First-principles data

According to r2SCAN+U, MnFeBO4 (Pnma) has a maximum magnetic moment on an individual atom of 4.15 Bohr magnetons, a volume magnetization μ0M of 0.00 T and an energy advantage of parallel spin alignment over the best alternative arrangement of -107.3 meV per magnetic atom.
According to r2SCAN+U, SrMnWO6 (No. 11) (remark: the magnetic order is undecided) has a maximum magnetic moment on an individual atom of 2.63 Bohr magnetons, a volume magnetization μ0M of 0.26 T and an energy advantage of parallel spin alignment over the best alternative arrangement of 0.0 meV per magnetic atom.
According to r2SCAN+U, BeMnF6 (Cc) (remark: the magnetic order is undecided) has a maximum magnetic moment on an individual atom of 2.39 Bohr magnetons, a volume magnetization μ0M of 0.39 T and an energy advantage of parallel spin alignment over the best alternative arrangement of 0.0 meV per magnetic atom.
According to HSE06 hybrid DFT, Al2CrO5 (No. 63) has a maximum magnetic moment on an individual atom of 1.60 Bohr magnetons, a volume magnetization μ0M of 0.00 T and an energy advantage of parallel spin alignment over the best alternative arrangement of -6 meV per magnetic atom.
At the r2SCAN meta-GGA level, YRuVO6 (No. 2) shows a maximum magnetic moment on an individual atom of 0.62 Bohr magnetons, a volume magnetization μ0M of 0.00 T and an energy advantage of parallel spin alignment over the best alternative arrangement of -49 meV per magnetic atom.
At the r2SCAN meta-GGA level, Ti2Mn3Fe (No. 194) shows a maximum magnetic moment on an individual atom of 2.21 Bohr magnetons, a volume magnetization μ0M of 0.00 T and an absolute value of the spin polarization at EF of 0.00 %.
At the r2SCAN meta-GGA level, Cr2BC (No. 63) shows a maximum magnetic moment on an individual atom of 1.51 Bohr magnetons, a volume magnetization μ0M of 0.00 T, an absolute value of the spin polarization at EF of 0.00 % and an energy advantage of parallel spin alignment over the best alternative arrangement of -9.1 meV per magnetic atom.
At the r2SCAN meta-GGA level, Ba2AgC (No. 166) (remark: the magnetic order is undecided) shows a maximum magnetic moment on an individual atom of 0.06 Bohr magnetons, a volume magnetization μ0M of 0.02 T and an absolute value of the spin polarization at EF of 4 %.
According to r2SCAN+U+rVV10, K2VO(SeO4)2 (No. 19) (remark: the magnetic order is undecided) has a maximum magnetic moment on an individual atom of 0.73 Bohr magnetons, a volume magnetization μ0M of 0.05 T and an energy advantage of parallel spin alignment over the best alternative arrangement of 0.0 meV per magnetic atom.
According to GGA-PBEsol, MnFeN2 (No. 115) has a maximum magnetic moment on an individual atom of 0.67 Bohr magnetons, a volume magnetization μ0M of 0.27 T, an absolute value of the spin polarization at EF of 11 % and an energy advantage of parallel spin alignment over the best alternative arrangement of 5 meV per magnetic atom.
At the r2SCAN meta-GGA level, Hf2Ga2N (No. 129) shows a maximum magnetic moment on an individual atom of 0.20 Bohr magnetons, a volume magnetization μ0M of 0.00 T, an absolute value of the spin polarization at EF of 0.00 % and an energy advantage of parallel spin alignment over the best alternative arrangement of -25 meV per magnetic atom.
At the r2SCAN meta-GGA level, CuV2Se4 (No. 227) shows a maximum magnetic moment on an individual atom of 1.67 Bohr magnetons, a volume magnetization μ0M of 0.26 T, an absolute value of the spin polarization at EF of 81 % and an energy advantage of parallel spin alignment over the best alternative arrangement of 25 meV per magnetic atom.